Calculated properties

[DFT (r2SCAN)] LaIrIn4 [Cmcm, No. 63]: electrons per atom (filled shells, In 5s) = 1.1, band centre from the Fermi level (filled shells, In 5s) = -5.63 eV, electrons per atom (filled shells, In 5p) = 1.9, band centre from the Fermi level (filled shells, In 5p) = -3.07 eV
[r²SCAN + spin-orbit coupling] In2F3 [C2/m]: valence spin splitting = 0.00 meV, valence spin splitting coefficient α = 0.00 eV Å, conduction spin splitting = 0.00 meV, conduction spin splitting coefficient α = 0.00 eV Å